transition-state theory on HSE06-D3(BJ)//r2SCAN+rVV10 gives the reaction O-Mn(C5H5)* + H2S → O-Mn(SH)* + CpH (co-reactant's ligand exchange; following O-H* + MnCp2 → O-Mn(C5H5)* + CpH; the grafted Mn is bonded to one O and one OH of the surface) on α-cristobalite SiO2(101) with 4.9 single Si-OH groups per nm² (1.63 nm² supercell) (remark: r2SCAN+rVV10 missed its lab check on barriers; the reference surface isn't in its lowest form; the reference surface relaxed to a lower form) a log10 of the rate in s⁻¹ per unoccupied site for gas-phase reactant at 1 Torr crossing the barrier at 100 °C of 4.1, a log10 of the rate in s⁻¹ per unoccupied site for gas-phase reactant at 1 Torr crossing the barrier at 200 °C of 3.7, a log10 of the rate in s⁻¹ per unoccupied site for gas-phase reactant at 1 Torr crossing the barrier at 300 °C of 3.4, a log10 of the rate in s⁻¹ per unoccupied site for gas-phase reactant at 1 Torr crossing the barrier at 400 °C of 3.3, a log10(k/s⁻¹) from the adsorbed state at 100 °C of 8.2 and a log10(k/s⁻¹) from the adsorbed state at 200 °C of 9.0.
transition-state theory on HSE06-D3(BJ)//r2SCAN+rVV10 with a ωB97M-V cluster correction gives the etch step (*Ge)2GeI2 + HI(g) → (*Ge)GeI3 + *GeH (HI breaking the Ge-Ge back bond; once the site has reacted with 1 HI) on hydrogen-passivated Ge(100)-2×1 surface with one hydrogen atom on each dimer atom (cell area 1.28 nm²) (remark: r2SCAN+rVV10 missed its lab check on barriers; a lower path may exist) a log10 of the forward rate per vacant site (s⁻¹) from the gas at a reactant partial pressure of 1 Torr and 25 °C of -16.5, a log10 of the forward rate per vacant site (s⁻¹) from the gas at a reactant partial pressure of 1 Torr and 250 °C of -8.1, a log10 of the forward rate per vacant site (s⁻¹) from the gas at a reactant partial pressure of 1 Torr and 600 °C of -3.6, a log10(k/s⁻¹) for barrier crossing from the adsorbed state at 25 °C of -11.8, a log10(k/s⁻¹) for barrier crossing from the adsorbed state at 250 °C of -1.5 and a log10(k/s⁻¹) for barrier crossing from the adsorbed state at 600 °C of 4.0.
transition-state theory on RPBE//r2SCAN+rVV10 predicts that the etch step (*Si)2(*SiCl)Si• + PF5(g) → (*Si)2(*SiCl)SiF + PF4(g) (the dangling bond taking F from PF5) on chlorine-passivated Si(100)-2×1 surface with one chlorine atom on each dimer atom (cell area 1.18 nm²) (remark: r2SCAN+rVV10 missed its lab check on barriers; semilocal DFT tends to lower or remove radicals' barriers) has a log10 of the forward rate per vacant site (s⁻¹) from the gas at a reactant partial pressure of 1 Torr and 25 °C of -13.9, a log10 of the forward rate per vacant site (s⁻¹) from the gas at a reactant partial pressure of 1 Torr and 250 °C of -6.7 and a log10 of the forward rate per vacant site (s⁻¹) from the gas at a reactant partial pressure of 1 Torr and 600 °C of -2.6.